{"compound": "trigonal ThNa2Cl6", "space_group": "P-31m, #162", "method": "r2SCAN+rVV10", "calculated density [g/cc]": 3.31, "decomposition energy (negative if stable) [meV atom⁻¹]": 26, "atomisation energy per atom [eV atom⁻¹]": 4.20}
{"compound": "tetragonal TlRbBr2", "space_group": "P4/mmm, #123", "method": "r2SCAN+rVV10", "calculated density [g/cc]": 5.82, "decomposition energy (negative if stable) [meV atom⁻¹]": 1, "atomisation energy per atom [eV atom⁻¹]": 3.01}
{"compound": "orthorhombic AlInP2S8", "space_group": "P222, #16", "method": "rev-vdW-DF2", "calculated density [g/cc]": 2.38, "decomposition energy (negative if stable) [meV atom⁻¹]": 69}
{"compound": "Na4Al3Si3O12Cl", "space_group": "P-43n", "method": "DFT-r2SCAN", "calculated density [g/cc]": 2.31, "decomposition energy (negative if stable) [meV atom⁻¹]": -20, "atomisation energy per atom [eV atom⁻¹]": 5.72, "experiment": "density 2.35 g/cm³ (sodalite)"}
{"compound": "cubic ZnPdLu2", "space_group": "Fm-3m, #225", "method": "DFT-r2SCAN", "calculated density [g/cc]": 10.66, "decomposition energy (negative if stable) [meV atom⁻¹]": 22, "atomisation energy per atom [eV atom⁻¹]": 4.21, "DOS at the Fermi level [per eV per atom]": 0.47}
{"compound": "rhombohedral Al4Ga3Si3As6", "space_group": "R3m, #160", "method": "DFT-r2SCAN", "calculated density [g/cc]": 3.95, "decomposition energy (negative if stable) [meV atom⁻¹]": 46, "atomisation energy per atom [eV atom⁻¹]": 3.76, "DOS at the Fermi level [per eV per atom]": 0.14}
{"compound": "NaBaFeH7", "space_group": "Pmn21", "method": "DFT-PBEsol", "calculated density [g/cc]": 3.35}
{"compound": "tetragonal CaTl4I2Br4", "space_group": "P4/mnc, #128", "method": "r2SCAN+rVV10", "calculated density [g/cc]": 6.32, "decomposition energy (negative if stable) [meV atom⁻¹]": 47, "atomisation energy per atom [eV atom⁻¹]": 3.06}
{"compound": "tetragonal Hg5Ti3Zr", "space_group": "I4mm, #107", "method": "DFT-PBEsol", "calculated density [g/cc]": 12.14, "DOS at the Fermi level [per eV per atom]": 0.92}
{"compound": "r-BN", "space_group": "R3m", "method": "DFT-r2SCAN", "calculated density [g/cc]": 2.22, "decomposition energy (negative if stable) [meV atom⁻¹]": -1241, "atomisation energy per atom [eV atom⁻¹]": 6.87, "experiment": "density 2.25 g/cm³ (rhombohedral); BN (phase not stated): cohesive energy 6.68 eV per atom (bulk 3D crystal)"}
{"compound": "rhombohedral ScGeO2N", "space_group": "R3m, #160", "method": "r2SCAN+rVV10", "calculated density [g/cc]": 5.03, "decomposition energy (negative if stable) [meV atom⁻¹]": 93, "atomisation energy per atom [eV atom⁻¹]": 5.99}
{"compound": "orthorhombic LaB2C6", "space_group": "Pmmm, #47", "method": "DFT-r2SCAN", "calculated density [g/cc]": 3.78, "decomposition energy (negative if stable) [meV atom⁻¹]": 122, "atomisation energy per atom [eV atom⁻¹]": 7.05, "DOS at the Fermi level [per eV per atom]": 0.21}